Simulation summary

Within r²SCAN, tetragonal CaRh₂B₂ [I4/mmm, No. 139] is found to have a calcium 3d density of states at the Fermi energy per eV per calcium atom of 0.080, a rhodium 4d density of states at the Fermi energy per eV per rhodium atom of 0.067 and a boron 2p density of states at the Fermi energy per eV per boron atom of 0.089.